thermal ALD of HfSi on Si-terminated HfSi(210) (axes b < c < a) from Hf(CH3O)(MeCp)2(CH3), then SiH4, then H2 (doses: 10 Pa for 2 s then 100 Pa for 10 s then 100 Pa for 10 s, with 5 s purges) was studied in a mean-field microkinetic model on RPBE//rev-vdW-DF2 (worse than guessing on published processes) (remark: this model missed its lab check; the model has no sink for the precursor's carbon, so any that stays limits growth; no growth of HfSi; that may be false, as this functional puts deposition too far uphill), where its net Hf loading per cycle at T = 100 °C equals 0.00 atoms/nm², its net Si loading per cycle at T = 100 °C equals 0.00 atoms/nm², its net Hf loading per cycle at T = 200 °C equals 0.00 atoms/nm², its net Si loading per cycle at T = 200 °C equals 0.00 atoms/nm², its net Hf loading per cycle at T = 300 °C equals 0.00 atoms/nm² and its net Si loading per cycle at T = 300 °C equals 0.00 atoms/nm².